Calculated properties

Q: What does HSE06 hybrid DFT give for the (010) surface of Sr2AlGeP [P21/m] (12.7 Å film)?
A: The avg. NN distance r<sub>NN</sub> is 2.604 Å, the separation of the film's two opposite outermost atomic planes is 10.78 Å and the minimum distance between any two atoms is 2.272 Å.

Task: estimate the r2SCAN meta-GGA result for CoGe<sub>2</sub>Ti<sub>2</sub> (100) [P4/mbm] (6.1 Å film).
Answer: avg. NN distance r<sub>NN</sub> 2.425 Å, separation of the film's two opposite outermost atomic planes 5.426 Å and minimum distance between any two atoms 2.324 Å

Task: estimate the HSE06 hybrid DFT result for rutile magnesium fluoride (110) (9.8 Å film).
Answer: avg. NN distance r<sub>NN</sub> 1.949 Å, separation of the film's two opposite outermost atomic planes 9.112 Å and minimum distance between any two atoms 1.896 Å

Task: estimate the r2SCAN meta-GGA result for GaOTi<sub>3</sub> (110) [Cmcm] (5.9 Å film).
Answer: avg. NN distance r<sub>NN</sub> 2.126 Å, separation of the film's two opposite outermost atomic planes 4.864 Å and minimum distance between any two atoms 1.944 Å

Q: What does r2SCAN meta-GGA give for CNbSnV (11-20) [P-6m2] (6.3 Å film)?
A: The avg. NN distance r<sub>NN</sub> is 2.238 Å, the separation of the film's two opposite outermost atomic planes is 5.497 Å and the minimum distance between any two atoms is 1.951 Å.

Task: estimate the DFT (PBEsol) result for a (001) thin film of Ba<sub>3</sub>CuPd<sub>3</sub> (about 15 Å thick (on the ordered crystal's own axes), with Au for the outermost Pd).
Answer: avg. NN distance r<sub>NN</sub> 2.858 Å, out-of-plane distance between the outermost atoms 12.68 Å and shortest interatomic distance between a substituted site and the remainder of the film 2.811 Å

Task: estimate the r2SCAN meta-GGA result for Hf<sub>2</sub>IrO<sub>8</sub>W (010) [Cmm2] (10.2 Å film).
Answer: avg. NN distance r<sub>NN</sub> 1.973 Å, separation of the film's two opposite outermost atomic planes 9.329 Å and minimum distance between any two atoms 1.800 Å

Task: estimate the r2SCAN meta-GGA result for rock-salt silver chloride (001) (8.2 Å film).
Answer: avg. NN distance r<sub>NN</sub> 2.743 Å, separation of the film's two opposite outermost atomic planes 5.675 Å and minimum distance between any two atoms 2.714 Å